{"formula": "Bi₃S₄", "sg": "No. 166", "xc": "r2SCAN+rVV10", "exfoliation energy [meV/Å²]": 18.4, "exfoliation energy without the dispersion term [meV/Å²]": 3.7}
{"formula": "Te₃V", "sg": "No. 63", "xc": "r2SCAN+rVV10", "exfoliation energy [meV/Å²]": 26.4, "exfoliation energy without the dispersion term [meV/Å²]": 6.7}
{"formula": "InSe2", "sg": "C2/m", "xc": "r2SCAN+rVV10", "exfoliation energy [meV/Å²]": 17.8, "depth of a free layer's highest filled level below the vacuum's [eV]": 5.90, "net moment of a free layer [μB per nm²]": 0, "calculated excess of a free layer's least direct gap over its band gap [eV]": 0.25, "calculated excess of a free layer's band gap over the crystal's [eV]": 0.39}
{"formula": "Mn₃O₈Te₂", "sg": "No. 5", "xc": "r2SCAN+rVV10", "exfoliation energy [meV/Å²]": 34.9, "exfoliation energy without the dispersion term [meV/Å²]": 17.0}